Computed values

NaLiTa2O6 in R3 | SevenNet-0 (machine-learned potential) | bulk elastic modulus: 70 GPa
BiSbSeTe2, neutral Sb-on-Bi antisite (next to 3 Se and 3 Te) in a sheet, 20-atom cell | DFT (PBE) (remark: doubtful) | CBM depth below vacuum: 4.89 eV
Ge2SbGaTe5 in P3m1 | DFT (LDA) | electronic DOS in a window of about ±0.4 eV centered on the Fermi energy: 0.341 states/eV per atom
Tl3Pb in P63/mmc, (0001) surface, 11.2 Å film | rev-vdW-DF2 (remark: doubtful: it includes the strain energy of another functional's geometry) | surface energy: 0.37 J/m2